Calculated properties

Q: What does transition-state theory on HSE06-D3(BJ)//r²SCAN+rVV10 give for the reaction O-H* + Ru(EtCp)2 → O-Ru(EtCp)* + EtCpH (Ru(EtCp)2 = bis(ethylcyclopentadienyl)ruthenium) at a full inhibitor layer of (dimethylamino)trimethylsilane (bound by SiMe3(NMe2) + H* → SiC3H9* + C2H7N; 2.7 per nm²) on amorphous WO3 slab with a surface OH density of 4.1 per nm², modeling the native oxide on tungsten (A = 1.46 nm², P = 10 Pa) (remark: not checked against measurements; a higher saddle may lie on the way; an unconfirmed saddle; one patch of a glass that a learned potential made; with estimated vibrations)?
A: The Arrhenius activation energy for reaction from the adsorbed state (250 °C) is 3.95 eV, the log10(k/s⁻¹) from the adsorbed state at 250 °C is -24.9, the log10(k_rev/s⁻¹) at 250 °C is 9.8 and the decadic logarithm of the reaction probability per incident molecule at 250 °C is -37.0.

Task: estimate the transition-state theory on optB88-vdW//r²SCAN+rVV10 result for the reaction SiMe3(NMe2) → C5H14NSi* + H* (by C-H scission; SiMe3(NMe2) = (dimethylamino)trimethylsilane) on bare Ru(0001) surface (A = 1.01 nm², P = 10 Pa) (remark: r2SCAN+rVV10 missed its lab check on sticking probabilities).
Answer: Arrhenius activation energy for reaction from the adsorbed state (250 °C) 0.35 eV, log10(k/s⁻¹) from the adsorbed state at 250 °C 8.6, log10(k_rev/s⁻¹) at 250 °C 3.9 and decadic logarithm of the reaction probability per incident molecule at 250 °C -0.1